First-principles data

* Si dangling bond (backed by two Si and one O) with Sb in place of the Si near the interface of La-doped HfO2/SiO2 on Si(001), d = 0.4 Å into Si, interface 4: lower Si(001)/SiO2: HSE06 (remark: one site in one model; shallow levels aren't counted) thermodynamically stable charge state across the entire band gap of Si 0.00 e